* Ti2Au3 (P4/nmm): HSE theoretical electronic band gap 0.00 eV